First-principles data

Crystal  System  Theory  Result
isolated neutral C–Ru diatomic system  lowest electronic state found  scalar-relativistic r2SCAN  highest occupied molecular orbital (HOMO) energy at r = 0.45 Å -4.20 eV; highest occupied molecular orbital (HOMO) energy at r = 0.5 Å -4.08 eV; highest occupied molecular orbital (HOMO) energy at r = 0.6 Å -3.93 eV; highest occupied molecular orbital (HOMO) energy at r = 0.7 Å -3.47 eV; highest occupied molecular orbital (HOMO) energy at r = 0.8 Å -3.58 eV; highest occupied molecular orbital (HOMO) energy at r = 0.9 Å -3.57 eV
isolated neutral C–Ir diatomic system  lowest electronic state found  scalar-relativistic r2SCAN  highest occupied molecular orbital (HOMO) energy at r = 0.2 Å -4.43 eV; highest occupied molecular orbital (HOMO) energy at r = 0.25 Å -4.39 eV; highest occupied molecular orbital (HOMO) energy at r = 0.3 Å -4.13 eV; highest occupied molecular orbital (HOMO) energy at r = 0.35 Å -3.78 eV; highest occupied molecular orbital (HOMO) energy at r = 0.4 Å -3.57 eV; highest occupied molecular orbital (HOMO) energy at r = 0.45 Å -3.46 eV
isolated neutral Rb–Tl diatomic system  lowest electronic state found  scalar-relativistic r2SCAN  highest occupied molecular orbital (HOMO) energy at r = 2.4 Å -2.57 eV; highest occupied molecular orbital (HOMO) energy at r = 2.6 Å -2.48 eV; highest occupied molecular orbital (HOMO) energy at r = 2.8 Å -2.40 eV; highest occupied molecular orbital (HOMO) energy at r = 3 Å -2.71 eV
isolated neutral Ni–Hf diatomic system  lowest electronic state found  scalar-relativistic r2SCAN  highest occupied molecular orbital (HOMO) energy at r = 0.3 Å -4.53 eV; highest occupied molecular orbital (HOMO) energy at r = 0.35 Å -6.15 eV; highest occupied molecular orbital (HOMO) energy at r = 0.4 Å -6.39 eV; highest occupied molecular orbital (HOMO) energy at r = 0.45 Å -5.73 eV; highest occupied molecular orbital (HOMO) energy at r = 0.5 Å -4.96 eV; highest occupied molecular orbital (HOMO) energy at r = 0.6 Å -4.12 eV
isolated neutral Be–Mg diatomic system  lowest electronic state found  scalar-relativistic r2SCAN  highest occupied molecular orbital (HOMO) energy at r = 0.25 Å -6.33 eV; highest occupied molecular orbital (HOMO) energy at r = 0.3 Å -6.57 eV; highest occupied molecular orbital (HOMO) energy at r = 0.35 Å -4.74 eV; highest occupied molecular orbital (HOMO) energy at r = 0.4 Å -4.50 eV; highest occupied molecular orbital (HOMO) energy at r = 0.45 Å -4.54 eV; highest occupied molecular orbital (HOMO) energy at r = 0.5 Å -4.57 eV
isolated neutral Ne–Ne diatomic system  lowest electronic state found  scalar-relativistic r2SCAN  highest occupied molecular orbital (HOMO) energy at r = 2.4 Å -13.50 eV; highest occupied molecular orbital (HOMO) energy at r = 2.6 Å -13.68 eV
isolated neutral Mo–Cd diatomic system  lowest electronic state found  scalar-relativistic r2SCAN  highest occupied molecular orbital (HOMO) energy at r = 0.35 Å -4.75 eV; highest occupied molecular orbital (HOMO) energy at r = 0.4 Å -4.13 eV; highest occupied molecular orbital (HOMO) energy at r = 0.45 Å -4.11 eV; highest occupied molecular orbital (HOMO) energy at r = 0.5 Å -5.03 eV; highest occupied molecular orbital (HOMO) energy at r = 0.6 Å -4.17 eV; highest occupied molecular orbital (HOMO) energy at r = 0.7 Å -3.31 eV
isolated neutral Cr–Cu diatomic system  lowest electronic state found  scalar-relativistic r2SCAN  highest occupied molecular orbital (HOMO) energy at r = 1.2 Å -3.98 eV; highest occupied molecular orbital (HOMO) energy at r = 1.3 Å -3.91 eV; highest occupied molecular orbital (HOMO) energy at r = 1.4 Å -3.84 eV; highest occupied molecular orbital (HOMO) energy at r = 1.5 Å -3.78 eV; highest occupied molecular orbital (HOMO) energy at r = 1.6 Å -3.78 eV; highest occupied molecular orbital (HOMO) energy at r = 1.8 Å -3.88 eV
isolated neutral K–Hf diatomic system  lowest electronic state found  scalar-relativistic r2SCAN  highest occupied molecular orbital (HOMO) energy at r = 1.3 Å -3.29 eV; highest occupied molecular orbital (HOMO) energy at r = 1.4 Å -3.25 eV; highest occupied molecular orbital (HOMO) energy at r = 1.5 Å -3.12 eV; highest occupied molecular orbital (HOMO) energy at r = 1.6 Å -3.04 eV; highest occupied molecular orbital (HOMO) energy at r = 1.8 Å -2.69 eV; highest occupied molecular orbital (HOMO) energy at r = 2 Å -2.56 eV
isolated neutral Be–Zr diatomic system  lowest electronic state found  scalar-relativistic r2SCAN  highest occupied molecular orbital (HOMO) energy at r = 1.4 Å -4.68 eV; highest occupied molecular orbital (HOMO) energy at r = 1.5 Å -4.72 eV; highest occupied molecular orbital (HOMO) energy at r = 1.6 Å -4.41 eV; highest occupied molecular orbital (HOMO) energy at r = 1.8 Å -3.54 eV; highest occupied molecular orbital (HOMO) energy at r = 2 Å -3.51 eV; highest occupied molecular orbital (HOMO) energy at r = 2.2 Å -3.58 eV
isolated neutral Li–Re diatomic system  lowest electronic state found  scalar-relativistic r2SCAN  highest occupied molecular orbital (HOMO) energy at r = 1.5 Å -4.77 eV; highest occupied molecular orbital (HOMO) energy at r = 1.6 Å -4.53 eV; highest occupied molecular orbital (HOMO) energy at r = 1.8 Å -3.92 eV; highest occupied molecular orbital (HOMO) energy at r = 2 Å -3.40 eV; highest occupied molecular orbital (HOMO) energy at r = 2.2 Å -3.03 eV
isolated neutral Mg–Mo diatomic system  lowest electronic state found  scalar-relativistic r2SCAN  highest occupied molecular orbital (HOMO) energy at r = 1.1 Å -3.31 eV; highest occupied molecular orbital (HOMO) energy at r = 1.2 Å -3.66 eV; highest occupied molecular orbital (HOMO) energy at r = 1.3 Å -3.93 eV; highest occupied molecular orbital (HOMO) energy at r = 1.4 Å -4.10 eV; highest occupied molecular orbital (HOMO) energy at r = 1.5 Å -4.19 eV; highest occupied molecular orbital (HOMO) energy at r = 1.6 Å -3.78 eV
an isolated pair of neutral Te and Bi atoms  lowest electronic state found  scalar-relativistic r2SCAN  highest occupied molecular orbital (HOMO) energy at r = 0.4 Å -4.65 eV; highest occupied molecular orbital (HOMO) energy at r = 0.45 Å -4.82 eV; highest occupied molecular orbital (HOMO) energy at r = 0.5 Å -4.50 eV; highest occupied molecular orbital (HOMO) energy at r = 0.6 Å -4.65 eV; highest occupied molecular orbital (HOMO) energy at r = 0.7 Å -1.81 eV; highest occupied molecular orbital (HOMO) energy at r = 0.8 Å -2.71 eV
an isolated pair of neutral Na and S atoms  lowest electronic state found  scalar-relativistic r2SCAN  highest occupied molecular orbital (HOMO) energy at r = 0.125 Å -1.98 eV; highest occupied molecular orbital (HOMO) energy at r = 0.15 Å -1.84 eV; highest occupied molecular orbital (HOMO) energy at r = 0.2 Å -4.14 eV; highest occupied molecular orbital (HOMO) energy at r = 0.25 Å -2.75 eV; highest occupied molecular orbital (HOMO) energy at r = 0.3 Å -3.11 eV; highest occupied molecular orbital (HOMO) energy at r = 0.35 Å -4.12 eV
isolated neutral He–N diatomic system  lowest electronic state found  scalar-relativistic r2SCAN  highest occupied molecular orbital (HOMO) energy at r = 1.2 Å -6.02 eV; highest occupied molecular orbital (HOMO) energy at r = 1.3 Å -5.55 eV; highest occupied molecular orbital (HOMO) energy at r = 1.4 Å -6.34 eV; highest occupied molecular orbital (HOMO) energy at r = 1.5 Å -6.98 eV; highest occupied molecular orbital (HOMO) energy at r = 1.6 Å -7.47 eV; highest occupied molecular orbital (HOMO) energy at r = 1.8 Å -8.13 eV
isolated neutral Co–Ir diatomic system  lowest electronic state found  scalar-relativistic r2SCAN  highest occupied molecular orbital (HOMO) energy at r = 0.35 Å -5.67 eV; highest occupied molecular orbital (HOMO) energy at r = 0.4 Å -5.13 eV; highest occupied molecular orbital (HOMO) energy at r = 0.45 Å -4.96 eV; highest occupied molecular orbital (HOMO) energy at r = 0.5 Å -4.65 eV; highest occupied molecular orbital (HOMO) energy at r = 0.6 Å -5.17 eV; highest occupied molecular orbital (HOMO) energy at r = 0.7 Å -4.92 eV
an isolated pair of neutral K atoms  lowest electronic state found  scalar-relativistic r2SCAN  highest occupied molecular orbital (HOMO) energy at r = 1.8 Å -2.87 eV; highest occupied molecular orbital (HOMO) energy at r = 2 Å -2.88 eV; highest occupied molecular orbital (HOMO) energy at r = 2.2 Å -2.88 eV; highest occupied molecular orbital (HOMO) energy at r = 2.4 Å -2.86 eV; highest occupied molecular orbital (HOMO) energy at r = 2.6 Å -2.83 eV; highest occupied molecular orbital (HOMO) energy at r = 2.8 Å -2.79 eV
isolated neutral Tc–W diatomic system  lowest electronic state found  scalar-relativistic r2SCAN  highest occupied molecular orbital (HOMO) energy at r = 1.4 Å -3.53 eV; highest occupied molecular orbital (HOMO) energy at r = 1.5 Å -3.57 eV; highest occupied molecular orbital (HOMO) energy at r = 1.6 Å -3.54 eV; highest occupied molecular orbital (HOMO) energy at r = 1.8 Å -3.48 eV; highest occupied molecular orbital (HOMO) energy at r = 2 Å -3.86 eV
an isolated pair of neutral P and Cd atoms  lowest electronic state found  scalar-relativistic r2SCAN  highest occupied molecular orbital (HOMO) energy at r = 2 Å -4.76 eV; highest occupied molecular orbital (HOMO) energy at r = 2.2 Å -4.55 eV; highest occupied molecular orbital (HOMO) energy at r = 2.4 Å -4.73 eV; highest occupied molecular orbital (HOMO) energy at r = 2.6 Å -4.90 eV
isolated neutral Rb–Lu diatomic system  lowest electronic state found  scalar-relativistic r2SCAN  highest occupied molecular orbital (HOMO) energy at r = 1.4 Å -2.75 eV; highest occupied molecular orbital (HOMO) energy at r = 1.5 Å -2.48 eV; highest occupied molecular orbital (HOMO) energy at r = 1.6 Å -2.57 eV; highest occupied molecular orbital (HOMO) energy at r = 1.8 Å -2.42 eV; highest occupied molecular orbital (HOMO) energy at r = 2 Å -2.20 eV; highest occupied molecular orbital (HOMO) energy at r = 2.2 Å -2.26 eV
isolated neutral Si–Br diatomic system  lowest electronic state found  scalar-relativistic r2SCAN  highest occupied molecular orbital (HOMO) energy at r = 1.8 Å -3.58 eV; highest occupied molecular orbital (HOMO) energy at r = 2 Å -4.02 eV
isolated neutral Ge–I diatomic system  lowest electronic state found  scalar-relativistic r2SCAN  highest occupied molecular orbital (HOMO) energy at r = 0.7 Å -2.59 eV; highest occupied molecular orbital (HOMO) energy at r = 0.8 Å -2.42 eV; highest occupied molecular orbital (HOMO) energy at r = 0.9 Å -2.40 eV; highest occupied molecular orbital (HOMO) energy at r = 1 Å -2.47 eV; highest occupied molecular orbital (HOMO) energy at r = 1.1 Å -2.57 eV; highest occupied molecular orbital (HOMO) energy at r = 1.2 Å -2.67 eV
isolated neutral Mg–Bi diatomic system  lowest electronic state found  scalar-relativistic r2SCAN  highest occupied molecular orbital (HOMO) energy at r = 1.2 Å -5.70 eV; highest occupied molecular orbital (HOMO) energy at r = 1.3 Å -5.51 eV; highest occupied molecular orbital (HOMO) energy at r = 1.4 Å -5.34 eV; highest occupied molecular orbital (HOMO) energy at r = 1.5 Å -5.37 eV; highest occupied molecular orbital (HOMO) energy at r = 1.6 Å -5.19 eV; highest occupied molecular orbital (HOMO) energy at r = 1.8 Å -4.82 eV
isolated neutral Cl–Xe diatomic system  lowest electronic state found  scalar-relativistic r2SCAN  highest occupied molecular orbital (HOMO) energy at r = 0.25 Å -3.21 eV; highest occupied molecular orbital (HOMO) energy at r = 0.3 Å -3.58 eV; highest occupied molecular orbital (HOMO) energy at r = 0.35 Å -3.32 eV; highest occupied molecular orbital (HOMO) energy at r = 0.4 Å -2.93 eV; highest occupied molecular orbital (HOMO) energy at r = 0.45 Å -2.91 eV; highest occupied molecular orbital (HOMO) energy at r = 0.5 Å -3.74 eV